With DFT-PBEsol, we obtain for orthorhombic HfSn$_3$O$_8$ [#21] a formation enthalpy of -2.2 eV atom⁻¹.

Calculations on tetragonal Ti$_2$MnRu$_3$ [#123] with DFT-PBEsol yield a D$_{calc}$ of 9.141 g cm⁻³, a mean NN distance of 2.606 angstrom, a cell length a of 3.037 angstrom, a unit-cell parameter c of 8.937 angstrom and an average nearest-neighbor distance at the 14-coordinate Ti site of 2.796 angstrom.

With DFT (r2SCAN), we obtain for W2RuCo5 [Amm2] (+3% uniaxial strain along [010]) a cell length a of 4.083 angstrom, a unit cell dimension b of 5.299 angstrom, a unit-cell parameter c of 8.826 angstrom, a D$_{calc}$ of 13.28 g cm⁻³, a mean NN distance of 2.501 angstrom and a shortest W nearest-neighbour distance of 2.497 angstrom.

Calculations on La2V2C3 [C2/m] with DFT (LDA) yield a DOS near E$_F$ (about ±0.2 eV) of 0.669 states/eV per atom.

With DFT (r2SCAN), we obtain for Cu2HgSnS2Se2 [P1] (at 2 GPa) a volume per atom of 22 A^3/atom.

With DFT-PBEsol, we obtain for hexagonal Zr$_3$PtNiZnAl$_3$ [#174] a minimum optical phonon frequency ω$_{min}$ at the Γ point (imaginary modes negative) of 107.6 cm⁻¹.

With rev-vdW-DF2, we obtain for CaSnCl4 [C2/m] (+1.2% biaxial strain in the (100) plane) a volume per atom of 29 A^3/atom.

With DFT (r2SCAN), we obtain for TiW2AlC2 [P63/mmc] (-1.5% biaxial strain in the (0001) plane) a volume per atom of 12 A^3/atom.

With PET-MAD-S 1.6 (machine-learned potential), we obtain for ZrTi6Sn4 [R-3m] (+1% biaxial strain in the (0001) plane) a volume per atom of 20 A^3/atom.

Calculations on monoclinic AgBi$_2$F$_8$ [#12] (under 10 GPa) with DFT (r2SCAN) yield a cell length a of 13.63 angstrom, a unit cell dimension b of 3.673 angstrom, a unit-cell parameter c of 5.602 angstrom, a D$_{calc}$ of 8.575 g cm⁻³, a mean NN distance of 2.270 angstrom and a shortest F nearest-neighbour distance of 2.208 angstrom.

Calculations on tetragonal SrCa$_4$Mg [#123] with MACE-MPA-0 (machine-learned potential) yield a VRH shear modulus G of 10.20 GPa, a VRH Young's modulus of 25.87 GPa, an elastic stiffness coefficient c$_{11}$ of 32.98 GPa, an elastic stiffness coefficient c$_{12}$ of 7.60 GPa, an elastic stiffness coefficient c$_{13}$ of 15.89 GPa and an elastic stiffness coefficient c$_{33}$ of 22.93 GPa.

Calculations on monoclinic Na$_6$CrFeSi$_2$C$_2$O$_{14}$ [#6] (applied [010]–[100] shear of +0.75%) with r2SCAN+rVV10 (remark: not the ground state) yield a calculated band gap of 1.5 eV.